DFT results

| Crystal | System | Functional | Remark | Result |
|---|---|---|---|---|
| a-InGaZnO (In:Ga:Zn = 1:3:2) | Zn atom (bonded to 5 O at 1.96 to 2.24 Å), quenched structure 1, no defects | HSE06 on r2SCAN geometries | such values missed their lab check; a learned potential made the glass | ⁶⁷Zn quadrupole coupling constant (C_Q) -20.8 MHz |
| In-Zn-O in the amorphous phase (In:Zn at. ratio 1:3) | Zn atom (bonded to 4 O; 3.34 Å from the defect) at an O vacancy (charge +2; the missing O was bonded to 1 In and 3 Zn; nearest metals Zn at 2.0 Å, Zn at 2.3 Å, In at 2.6 Å, Zn at 2.7 Å and Zn at 3.3 Å) | LAK on r2SCAN geometries | such values missed their lab check; a learned potential made the glass; the sign means little, as η is near 1 | ⁶⁷Zn quadrupole coupling constant (C_Q) -24.9 MHz |
| amorphous In-Ga-Zn oxide (In:Ga:Zn = 2:2:1) | Zn atom (bonded to 4 O; 2.46 Å from the defect) at interstitial H (charge -1; as a hydroxyl; nearest metals Ga at 2.4 Å, In at 2.4 Å, Zn at 2.5 Å, Zn at 2.7 Å and In at 3.1 Å) | HSE06 on r2SCAN geometries | such values missed their lab check; a learned potential made the glass; metals trap two of the electrons, and in HSE06 such forms are almost never as stable as charge +1; includes a lasting rearrangement of the glass | ⁶⁷Zn quadrupole coupling constant (C_Q) -15.7 MHz |
| a-InGaZnO (In:Ga:Zn = 4:1:1) | Zn atom (bonded to 5 O at 1.94 to 2.19 Å), quenched structure 2, no defects | HSE06 on r2SCAN geometries | such values missed their lab check; a learned potential made the glass | ⁶⁷Zn quadrupole coupling constant (C_Q) 30.6 MHz |
| non-crystalline InGaZnO4 formed by cooling at 270 kelvin per picosecond | Zn atom (bonded to 5 O; 3.60 Å from the defect) at interstitial H (charge +1; as a hydroxyl; nearest metals Ga at 2.4 Å, In at 2.6 Å, In at 2.8 Å, Zn at 2.9 Å and Ga at 3.1 Å) | HSE06 on r2SCAN geometries | such values missed their lab check; a learned potential made the glass | ⁶⁷Zn quadrupole coupling constant (C_Q) 28.3 MHz |
| a-InGaZnO (In:Ga:Zn = 2:1:1) | Zn atom (bonded to 4 O; 3.05 Å from the defect) (the lower in coupling of 2 such) at an O vacancy holding two H (charge 0; as two H on metals; the missing O was bonded to 2 Ga and 1 Zn; nearest metals Ga at 1.9 Å, Zn at 1.9 Å, Ga at 2.2 Å, Ga at 2.8 Å and In at 3.6 Å) | HSE06 on r2SCAN geometries | such values missed their lab check; a learned potential made the glass; includes a lasting rearrangement of the glass; the sign means little, as η is near 1 | ⁶⁷Zn quadrupole coupling constant (C_Q) -27.7 MHz |
| a-InGaZnO (In:Ga:Zn = 2:1:3) | Zn atom (bonded to 4 O at 1.92 to 2.03 Å), quenched structure 2, no defects | r2SCAN with semicore states | such values missed their lab check; a learned potential made the glass | ⁶⁷Zn quadrupole coupling constant (C_Q) 14.8 MHz |
| a-InGaZnO (In:Ga:Zn = 1:3:6) | Zn atom (bonded to 5 O at 1.97 to 2.47 Å), quenched structure 1, no defects | DFT (r2SCAN) | such values missed their lab check; a learned potential made the glass | ⁶⁷Zn quadrupole coupling constant (C_Q) -21.2 MHz; η (EFG) 0.30 |
| a-InGaZnO (In:Ga:Zn = 5:1:6) | Zn atom (bonded to 4 O; 3.79 Å from the defect) at an O vacancy holding one H (charge -1; as H on metal; the missing O was bonded to 3 In; nearest metals In at 1.9 Å, In at 2.2 Å, In at 2.4 Å, In at 2.5 Å and Ga at 3.6 Å) | LAK on r2SCAN geometries | such values missed their lab check; a learned potential made the glass; it may ionize in a larger cell; metals trap two of the electrons, and in HSE06 such forms are almost never as stable as charge +1; includes a lasting rearrangement of the glass | ⁶⁷Zn quadrupole coupling constant (C_Q) -14.2 MHz |
| In-Zn-O in the amorphous phase (In:Zn at. ratio 1:1) | Zn atom (bonded to 4 O; to 5 O without the defect; 3.23 Å from the defect) at an O vacancy holding one H (charge +1; as H on metal; the missing O was bonded to 3 In and 1 Zn; nearest metals In at 2.0 Å, In at 2.3 Å, In at 2.5 Å, Zn at 2.6 Å and Zn at 2.6 Å) | HSE06 on r2SCAN geometries | such values missed their lab check; a learned potential made the glass | ⁶⁷Zn quadrupole coupling constant (C_Q) -22.0 MHz |
| a-InGaZnO (In:Ga:Zn = 1:1:2) | Zn atom (bonded to 4 O; 3.79 Å from the defect) at interstitial H (charge +1; as a hydroxyl; nearest metals Zn at 2.6 Å, In at 2.6 Å, In at 2.8 Å, Zn at 2.8 Å and Ga at 3.0 Å) | DFT (r2SCAN) | such values missed their lab check; a learned potential made the glass | ⁶⁷Zn quadrupole coupling constant (C_Q) -9.8 MHz; η (EFG) 0.81 |
| a-InGaZnO (In:Ga:Zn = 3:1:2) | Zn atom (bonded to 4 O at 1.90 to 2.00 Å), quenched structure 1, no defects | DFT (r2SCAN) | such values missed their lab check; a learned potential made the glass | ⁶⁷Zn quadrupole coupling constant (C_Q) -20.2 MHz; η (EFG) 0.87 |